Computed values

Crystal	Symmetry	Case	Functional	Remark	Density of states within about 0.4 eV of the Fermi level [states/eV per atom]
ThCoSi3	I4mm	As substituting for Si (5-fold site), 1 in 15	PBEsol	doubtful: the average over energy may be far from the value at the Fermi level itself, and can even change the other way	0.382
SnSi3CGe3	No. 156	neutral Vac_Ge (site 2 of 3), supercell size: 32 atoms	GFN1-xTB (tight binding)	-	0.254
ordered NiGe0.25Si0.75	No. 146	Pd_Ni (next to 1 Ge, 6 Ni and 6 Si), 12.5% Pd-doped	PBEsol	-	0.395
ordered Hf0.2Ti0.8N	No. 12	S_N (next to 1 Hf and 5 Ti), site fraction 1/15	PBEsol	-	0.411
ZrTi2N3	No. 164	-	PBEsol	-	0.372
ε-zirconium dihydride	-	-	LDA	-	0.249
Ti2V2CN	No. 12	-	r²SCAN	-	0.581
Zr2Ti2CN3	No. 160	neutral Zr_Ti (next to 3 C and 3 N), supercell size: 32 atoms	PBEsol	-	0.324
Ta3Nb3Sn2	Pmm2	-	LAK	doubtful	0.853
Au2Ag3Cu3	No. 99	-	PBEsol	-	0.265
W2PtAl5	No. 123	Ge_Al (next to 8 Al and 4 W), site fraction 1/20	r2SCAN+rVV10	doubtful: the average over energy may be far from the value at the Fermi level itself, and can even change the other way	0.429
Si3CGe2	Cm	B substituting for C (site 2 of 2), 1 in 6	GFN1-xTB (tight binding)	-	0.116